DFT results

## monoclinic ZrO2 (P2_1/c), nitrogen substitutional on oxygen next to a nitrogen substitutional on oxygen (NO–NO), charge +3, spin 1/2, on the O site with 3 Zr at a mean 2.09 Å and the O site with 3 Zr at a mean 2.09 Å, about C1 symmetry, nucleus: Zr with 6 O at 2.04 to 2.26 Å and 1 N at 2.49 Å, 2.49 Å from the atom with the most spin
r2SCAN on HSE06 geometries results
remark: the isotropic part is numerically unsure by about 3 MHz; the isotropic part lacks core polarization; in a test radical the isotropic part was over 25% off the all-electron value
isotropic component of the ⁹¹Zr hyperfine tensor: -11.2 MHz

## clean (-111)-oriented monoclinic HfO2 surface, Cl atom (in Cl5W; bonded to W; Cl-W 2.34 Å) of reacted WCl6 (split into Cl5W (on Hf and O) and Cl (on Hf)), coverage 0.76 per nm²
HSE06 ΔSCF on r2SCAN+rVV10 geometries results
remark: not checked against measurements; other products may be lower; less sure, as electrons probably drifted into a level that the hole pulls down
Cl 2p3/2 XPS chemical shift referenced to the Cl atom bonded to W in the free WCl6 molecule: -1.90 eV

## bare 4H-SiC(11-20), surface C atom (bonded to 3 Si, and to C of the adsorbate; level with the adsorbate-free surface's top heavy atom) beside reacted InMe3 (split into CH3In (on C and Si), CH3 (on Si) and CH3 (on C)), coverage 0.93 per nm²
r2SCAN ΔSCF on r2SCAN+rVV10 geometries results
remark: its lab check passed, but had no case like this; other products may be lower
C 1s core ionization energy (relative to the vacuum level of the surface with no adsorbate, calibrated using one experimental peak): 288.16 eV
C 1s binding energy shift relative to the substrate peak: 0.35 eV
initial-state component of the C 1s binding energy shift with respect to the substrate line: 0.12 eV
C 1s final-state shift vs. the substrate line: 0.23 eV

## pristine Mo(110), C atom (bonded to O and Co, and to 3 Mo of the surface; one of 2 alike) of intact adsorbed Co(CO)3(NO), coverage 0.89 per nm²
r2SCAN ΔSCF on r2SCAN+rVV10 geometries results
remark: its lab check passed, but had no case like this
C 1s BE (vs. EF, one-point calibration to experiment): 284.72 eV

## I/Ge(100), coverage 12.5 I nm⁻², adsorbed on the clean p(2×2) buckled-dimer reconstruction, reaction I(g) → I(surface), 1.28 nm² cell
r2SCAN+rVV10 results
remark: this method missed its lab check on metals; a lower structure may exist; a rebuilt layer, which a real surface needn't reach
average ΔE of reaction over the coverage range from zero to the present coverage: -2.04 eV

## the reaction Si2Cl6* → SiCl2SiCl3* + Cl* on Si-terminated PtSi(011) (axes b < a < c) precovered with 15.8 Si per nm², 1.58 nm² cell
optB88-vdW//rev-vdW-DF2 results
remark: the same calculation in rev-vdW-DF2 missed its lab check on clean surfaces' barriers; the search may have missed a lower arrangement of the layer; DFT didn't follow the whole path
activation barrier relative to the adsorbed reactant: 0.49 eV
saddle-point energy with respect to the gaseous reactant: -0.26 eV

## the reactant complex of the gas-phase ligand exchange TaH2Br3 + AlH3 → TaH3Br2 + AlH2Br, singlet
ωB97X-D3(BJ) results
entropy relative to the separated reactants at 298 K and 1 bar: -151.8 J/(mol K)
Ta···Al separation in the additional bonding contact between the reactants: 2.84 Å
MBO of the extra Ta–Al bond between the two reactants: 0.38
H···Al separation in the additional bonding contact between the reactants: 1.75 Å
MBO of the extra H–Al bond between the two reactants: 0.36
Hirshfeld charge of the first reactant fragment: 0.02 e

## iron at the coincidence-lattice interface between the (111) face of Cu and the (0001) face of Ru, substituting on the most open Cu site, one solute atom per 0.72 nm², matched at 13:12 surface cells, rotated by 16.1°, Ru strained by -2.7% and -2.7%
DFT-r2SCAN results
remark: not checked against measurements; an idealized interface, with no sites tried inside the Ru
segregation energy from substitutional solution in bulk copper (negative when the solute is bound): -0.42 eV